Simulation summary

compound	symmetry	case	functional	theoretical Eg [eV]	measured
LaPt2Zn4	P42/mnm	(001) surface, 10.5 Å film	r²SCAN	0.00	-
Cs₂ZrCl₄Br₂	C2/m	-	HSE06	4.51	-
CdZn₂O₃(100)	I4̄m2	9.9 Å film	r2SCAN+D4	0.92	-
RuIr2Co	-	(100) film, about 8 Å thick ({110} on the underlying tetragonal axes), with Pt for the outermost Ru	HISS	0.00	-
MnGaGe	I4/mmm	(001) surface, 11.5 Å film	HSE06	0.00	-
Sc₄PAsBiSb	Imma	-	HSE06	0.00	-
Cd₂HgSeTe₂(010)	Cmc2₁	7.8 Å film	HSE06	1.86	-
Pt8Te	I4/mmm	(001) surface, 7.9 Å film	HSE06	0.00	-
NaBeP	P-6m2	(11-20) surface, 9.1 Å film	HSE12s	1.11	-
Hf3ZrBi2P2	P3m1	(11-20) surface, 3.8 Å film	HSE06	0.00	-
Sr₂Au₂PAs	P6̄m2	-	optB88-vdW	0.00	-
AuAlTe₂	I4̄2d	-	WC	0.21	-
SrHOI	Pnma	-	HSE06	4.80	-
CaBe₂N₂(100)	I4/mcm	11.1 Å film	r²SCAN	2.59	-
Sc₂CrH₆(111)	Fm3̄m	3.7 Å film	HISS	1.65	-
CdHgTe₂(112̄0)	P3m1	11.5 Å film	r²SCAN	1.24	-
1T-chromium ditelluride	P3̄m1	ultrathin sheet, 2 layers	LDA	0.00	-
ScWO₄(010)	Cmmm	3.5 Å film	HSE06	0.00	-
NiCu2Sn2Sb2	Cm	-	r²SCAN	0.00	-
ZnGeN2	I-42d	(110) surface, 9.6 Å film	HSEsol	2.65	bulk ZnGeN2 (orthorhombic, Pna21): band gap 3.3 eV (direct)
NbV₂Mo(110)	P4/mmm	4.3 Å film	HSE12	0.00	-
Au3Ag2In2	C2/m	(100) surface, 11.8 Å film	LDA	0.00	-
Mn₃Ru₂CoAs₃	Amm2	-	PBEsol+DMFT	0.00	-
Mg₃Y₂Lu₂Co₂	P2/m	-	HSE06	0.00	-
Y₃Au₂Zn	-	(110) thin film, about 13 Å thick, with Cu for the outermost Au	HSE06	0.00	-
NbCu2Zn3	P4/mmm	(110) surface, 8.0 Å film	HSE06	0.00	-
LaRhNP(100)	P4/nmm	5.8 Å film	HSE06	0.00	-
Al₄NP₃(112̄0)	R3m	7.4 Å film	optB88-vdW	1.71	-
KCNSe	P2₁/c	-	HSE06	4.68	-
CoCrP2	P21/m	(010) surface, 10.7 Å film	r²SCAN	0.00	-
LaAlGeO5	C2/c	-	OFR2	3.76	-
VSn₂	P6₄22	-	HSE06	0.00	-